Q: What does HSE06 give for tetragonal YSc3Cu4 (space group P4/mmm, tetragonal)?
A: The electronic density of states near the Fermi level (within about 0.2 eV) is 0.509 states/eV per atom.

Task: estimate the LDA (VWN) result for rhombohedral Lu2SnSe (space group R-3m, rhombohedral) (with the lattice vectors of La2SnSe).
Answer: electronic density of states near the Fermi level (within about 0.2 eV) 0.224 states/eV per atom and ⟨vF⟩ 4.420 10⁵ m/s